crystal	system	theory	remark	result	measured
zinc blende AlN with Er on 8.33% of the cation sites	stress-free, one quasi-random Al44Er4N48 cell	r²SCAN	not checked against measurements	a 4.439 Å	-
breithauptite (NiSb)	-	GGA-PBEsol	-	lattice constant a 3.9173 Å; lattice parameter c 5.0678 Å	a = 3.942, c = 5.155 Å (breithauptite, niccolite type, 298 K, X-ray diffraction)